First-principles data

According to GGA-PBEsol, Hg3Sn2Se2Te3 in C2/m has a mean distance from the Hg site to its 6 nearest neighbours of 2.964 Å.

According to rev-vdW-DF2, HgClI in P21/m has a mean distance from the Hg site to its 6 nearest neighbours of 2.992 Å.